Calculated properties

Calculations on cubic sodium wolframate (Na2WO4) (Fd-3m) with r2SCAN+rVV10 yield an electron effective mass of 8.39 electron masses.

Calculations on orthorhombic NaWO2(AsO4) (Pna21) with r2SCAN meta-GGA yield a formation energy of -1.87 eV per atom.

With learned potential, on a structure that it relaxed and DFT didn't, we obtain for the (1 2 1) facet of perovskite TmVO3 (slab: large) an adsorption energy of OH by a learned potential, on a structure that it relaxed and DFT didn't of -1.77 eV, an adsorption energy of OOH by a learned potential, on a structure that it relaxed and DFT didn't of 1.58 eV and an adsorption energy of OH less that of OOH by a learned potential, on a structure that it relaxed and DFT didn't of -3.342 eV.

Calculations on hexagonal ZrOsP (P-62m) with r2SCAN meta-GGA yield a theoretical band gap of 0.00 eV. As measured, ZrOsP (P-62m) has a band gap of 0 eV (C22 (Fe2P type), a metal, no gap).